Computed values

crystal & symmetry & case & method & remark & result & lab value \\
\hline
hexagonal WO3 & P6/mmm & - & PET-OMAD-S (machine-learned potential) & - & elastic tensor component C44 56.89 GPa; ν (Hill average) 0.240; longitudinal acoustic velocity (polycrystalline average) 7.128 km s⁻¹; polycrystalline transverse sound velocity 4.169 km s⁻¹; Debye temperature ΘD from the average sound velocity 557.5 K & WO3 (phase not stated): Debye temperature 380 K (1 to 55 K, calorimetric, heat capacity) \\
double perovskite Ba2ScNbO6 & Fm-3m & - & DFT (PBE) & - & enthalpy of formation -3.26 eV/atom & - \\
monoclinic CuAg2TeS3Cl & Cm & - & DFT (PBE) & doubtful & relative permittivity εr (electronic contribution, averaged over directions) 8.201 & - \\
orthorhombic TiSi2O6 & C222 & - & r2SCAN meta-GGA & - & enthalpy of formation -3.10 eV/atom & - \\
1T-Li2MnO2 & - & - & DFT-LDA & - & calculated energy gap 0.55 eV & - \\
rhombohedral ordered LiTa0.5Nb0.5O3 & R3 & under +3.38% shear between [11-20] and [0001] & DFT (PBEsol) & - & mean nearest-neighbour (NN) spacing 1.922 angstrom; minimum distance from Nb to its nearest neighbors 1.880 angstrom; longest Nb–neighbour distance in the first coordination sphere 2.137 angstrom & - \\
Nb3MoS4Se4 & Pm & - & PET-OMat-S (machine-learned potential) & doubtful: it includes the strain energy of another functional's geometry & enthalpy of formation -0.87 eV/atom & - \\
cubic ordered LiBr0.75Cl0.25 & Pm-3m & - & DFT (PBEsol) & without LO-TO splitting & highest-frequency Γ mode without LO–TO splitting 236 1/cm & - \\
monoclinic ordered In0.5Al0.5As0.5Sb0.5 & Pm & fixed InGaAsSb cell & r2SCAN meta-GGA & doubtful: the gap is so narrow that the bands may be crossed or inverted & calculated energy gap 0.10 eV & - \\
HfPtS4 & - & two-dimensional crystal & DFT (PBE) & - & E_vac − E_VBM 6.11 eV & - \\
tetragonal Ba2TiSnO6 & P4/mmm & +1% [001] uniaxial strain & rigid-ion Morse (force field) & - & volume 13.5 Å³/atom & - \\
rhombohedral Ga5Al2PAs6 & R3m & - & DFT (PBE) & - & calculated energy gap 0.86 eV & - \\
Cu2Sb2Se5 & - & two-dimensional crystal, biaxially strained in plane by +1% & WC & - & calculated energy gap 0.00 eV & - \\
hexagonal WAl5 & P6322 & - & CHGNet 0.3.0 (machine-learned potential) & - & volume 15.6 Å³/atom & - \\
monoclinic ordered Cd0.5Zn0.5WO4 & P2 & - & PBE0@PBE & - & calculated energy gap 5.38 eV & - \\
Na2TeO3 & Pma2 & +0.75% uniaxial strain along [100] & r2SCAN meta-GGA & doubtful: it includes the strain energy of another functional's geometry & strain energy 0.876 meV/atom & - \\